1. K2PtC2 (space group P-3m1), (11-20) surface, 7.6 Å film: HSE06@PBE theoretical Eg^dir 1.142 eV
2. Sc3AlN4 (010) surface (space group C2/m), 6.2 Å thin film: HSE03 (remark: doubtful: the cells may differ in a second way, such as a distortion that only some of them made, so their differences needn't come from the stated change) theoretical Eg^dir 2.003 eV
3. ZrSn2S6 (space group C2/m): HSE06@PBE theoretical Eg^dir 1.892 eV
4. SnSSe (space group C2/m), nanosheet, 1 monolayer: PBEsol+D3(BJ) theoretical Eg^dir 1.076 eV